Simulation summary

compound & space group & system & functional & remark & result \\
\hline
hexagonal Na2AgCuTe2 & #187 & - & DFT-PBEsol & doubtful: the gap is so narrow that the bands may be inverted & directionally averaged hole effective mass (harmonic mean) 0.089 m_0 \\
monoclinic YLuH2O2S2 & #6 & (001) plane strained biaxially by +2.4% & HSE06+BSE & doubtful & electron–hole binding energy of the lowest direct excitonic state 0.519 eV \\
hexagonal LaCuGa & #194 & - & DFT-r2SCAN & doubtful: it relaxed to a cell whose proportions differ from the given one's by over 8% & volume per atom 22.6 Å³/atom \\
cubic Ni3AuSe & #221 & - & SOGGA & - & lowest zone-center optical phonon frequency (negative if imaginary) -146.0 cm-1 \\